DFT results

Within HSE06//r2SCAN+rVV10, diamond(100)-(2×1), with one H on each dimer atom, after adsorbing 2.0 HCl per nm² (1.01 nm² cell) (remark: a rebuilt layer, which a real surface needn't reach; r2SCAN+rVV10 missed its lab check on level shifts) is found to have an E$_{HOMO}$ of the slab's top half (vs. vacuum level) of -5.61 eV and a CBM of the slab's upper half vs. vacuum of -0.94 eV.
β-Si$_3$N$_4$(10-10) with 13.6 × 10¹⁴ H atoms/cm² adsorbed on the previously clean surface (1.32 nm² cell) was studied in HSE06//r2SCAN+rVV10 (remark: a rebuilt layer, which a real surface needn't reach), where its E$_{HOMO}$ of the slab's top half (vs. vacuum level) equals -5.86 eV and its CBM of the slab's upper half vs. vacuum equals -0.65 eV.
initially bare anatase TiO2(001), after replacing 1.6 O per nm² by S (1.28 nm² cell) was studied in r2SCAN+rVV10 (remark: the starting surface has a lower form), where its E$_{HOMO}$ of the slab's top half (vs. vacuum level) equals -6.24 eV and its CBM of the slab's upper half vs. vacuum equals -5.16 eV.
initially bare GaN(10-10), after replacing 2 N by 3 O at 4.1 places per nm² (0.99 nm² cell) was studied in HSE06//r2SCAN+rVV10, where its E$_{HOMO}$ of the slab's top half (vs. vacuum level) equals -7.56 eV and its CBM of the slab's upper half vs. vacuum equals -4.77 eV.
α-quartz SiO2(10-10) with 7.6 vicinal silanols per nm², after replacing 7.6 OH per nm² by F (1.31 nm² cell) was studied in HSE06//r2SCAN+rVV10, where its E$_{HOMO}$ of the slab's top half (vs. vacuum level) equals -10.51 eV and its CBM of the slab's upper half vs. vacuum equals -1.91 eV.
Within r2SCAN+rVV10, (2×1)-reconstructed Si(100) carrying one Br on every dimer atom (1.18 nm² cell) is found to have an E$_{HOMO}$ of the slab's top half (vs. vacuum level) of -5.92 eV and a CBM of the slab's upper half vs. vacuum of -4.67 eV.
initially bare Ge(100), with buckled dimers (p(2×2)), after adsorbing 4.7 I per nm² (1.28 nm² cell) was studied in r2SCAN+rVV10 (remark: this method missed its lab check on level shifts), where its E$_{HOMO}$ of the slab's top half (vs. vacuum level) equals -5.61 eV and its CBM of the slab's upper half vs. vacuum equals -4.81 eV.
Within r2SCAN+rVV10, S-covered 4H-SiC(11-20) (bare starting surface, 3.7 S nm⁻²) (1.07 nm² cell) (remark: this method missed its lab check on level shifts) is found to have an E$_{HOMO}$ of the slab's top half (vs. vacuum level) of -5.61 eV and a CBM of the slab's upper half vs. vacuum of -3.95 eV.
the initially clean α-Al$_2$O$_3$(1-102) surface with 6.6 O atoms per nm² each replaced by 2 Br (1.22 nm² cell) was studied in HSE06//r2SCAN+rVV10 (remark: a rebuilt layer, which a real surface needn't reach), where its E$_{HOMO}$ of the slab's top half (vs. vacuum level) equals -7.63 eV and its CBM of the slab's upper half vs. vacuum equals -2.80 eV.
Within HSE06//r2SCAN+rVV10, N-covered InP(110) at a coverage of 4.1 N atoms/nm², starting from the clean surface (1.47 nm² cell) (remark: a rebuilt layer, which a real surface needn't reach; r2SCAN+rVV10 missed its lab check on level shifts) is found to have an E$_{HOMO}$ of the slab's top half (vs. vacuum level) of -5.22 eV and a CBM of the slab's upper half vs. vacuum of -3.68 eV.
Within r2SCAN+rVV10, a rearranged form of hydroxylated tetragonal SrTiO3(001), SrO-ended, with OH that bridge two Sr and lattice OH (1.21 nm² cell) is found to have an E$_{HOMO}$ of the slab's top half (vs. vacuum level) of -4.97 eV and a CBM of the slab's upper half vs. vacuum of -2.39 eV.
Within HSE06//r2SCAN+rVV10, hydroxylated (-111)-oriented monoclinic ZrO$_2$ with 4.5 bridging OH nm⁻², plus 3.0 adsorbed HCl nm⁻² (1.33 nm² cell) (remark: a rebuilt layer, which a real surface needn't reach) is found to have an E$_{HOMO}$ of the slab's top half (vs. vacuum level) of -8.13 eV and a CBM of the slab's upper half vs. vacuum of -2.84 eV.
Within r2SCAN+rVV10, hydroxylated bixbyite Y$_2$O$_3$(111), with 3.1 bridging OH per nm², after replacing 0.5 OH per nm² by Br (1.94 nm² cell) is found to have an E$_{HOMO}$ of the slab's top half (vs. vacuum level) of -5.51 eV and a CBM of the slab's upper half vs. vacuum of -1.36 eV.
Within r2SCAN+rVV10, hexagonal La$_2$O$_3$(0001), clean at the outset, after O→F exchange of 3.3 O per nm² with 2 F per O removed (1.20 nm² cell) (remark: a rebuilt layer, which a real surface needn't reach) is found to have an E$_{HOMO}$ of the slab's top half (vs. vacuum level) of -5.42 eV and a CBM of the slab's upper half vs. vacuum of -1.76 eV.
Within r2SCAN+rVV10, H-covered GaAs(110) at a coverage of 8.9 H atoms/nm², starting from the clean surface (1.35 nm² cell) (remark: this method missed its lab check on level shifts) is found to have an E$_{HOMO}$ of the slab's top half (vs. vacuum level) of -4.98 eV and a CBM of the slab's upper half vs. vacuum of -3.26 eV.